compound & space group & system & functional & remark & result \\
\hline
(10-10) trigonal LuSc$_2$N$_3$ surface & P-3m1 & thickness t = 11.2 Å & PBEsol & - & mean NN distance 2.123 Å; geometric slab thickness excluding atomic radii 9.683 Å; minimum interatomic distance 1.972 Å \\
tetragonal Rb$_2$CdCl$_4$ & I4/mmm & - & PBEsol & - & heat of formation -1.66 eV per atom \\
Hf4AuAgAl6 & C2/m & neutral Al vacancy (next to 4 Al and 2 Au), 36-atom cell & PBEsol & - & density of states within about 0.4 eV of the Fermi energy 0.743 states/eV per atom \\
orthorhombic Pt$_2$GeSi & Pmn2$_1$ & - & PET-OMat-S (machine-learned potential) & - & volume per atom 16.1 Å^3/atom \\
orthorhombic CsRbTl$_2$BrCl$_5$ & Imm2 & - & HSE06 & - & computed energy band gap 1.33 eV \\
Mo2S3Se & Cm & sheet, 2 layers & PBE+D3(BJ) & doubtful & VBM depth below vacuum 5.70 eV \\
orthorhombic HfZrNbN$_3$ & Imm2 & - & LDA & doubtful: it includes the strain energy of another functional's geometry & heat of formation -1.94 eV per atom \\
Ga2AlPAs2 & I-4m2 & neutral Al vacancy, under +2% of biaxial strain in the (001) plane (on the ordered crystal's own axes), 30-atom cell, from the pure elements & PET-OMat-S (machine-learned potential) & - & defect formation energy 3.75 eV \\